First-principles data

crystal; space group; case; functional; surface energy per unit area [J m⁻²]
LiPd2PtB; P-62m, no. 189; (11-20) facet; r²SCAN; 1.49
PdCu5Ga2; Pbam, no. 55; (021) facet; r²SCAN; 1.45
Cr5S8; C2/m, no. 12; (42-3) facet; r²SCAN; 0.66
Al3BN4; Cm; (31-3) surface; r²SCAN; 1.86
Na2SO3; P-3, no. 147; (0001) facet; r²SCAN; 0.35
YZr3Ir2; Pmc21, no. 26; (102) facet; r²SCAN; 1.70
Y5AsS4; Immm, no. 71; (105) facet; r²SCAN; 0.70
LaAgSb2; P4/nmm, no. 129; (103) facet; r²SCAN; 0.77
Nb4H3Se2S6; P-6m2, no. 187; (0001) facet; r2SCAN+rVV10; 0.18
Ca2AuTaO6; P21/m, no. 11; (12-1) facet; r²SCAN; 1.09
TiW2Re; F-43m, no. 216; (311) facet; r²SCAN; 3.68
BaW2O6; C2/m, no. 12; (001) facet; r²SCAN; 0.83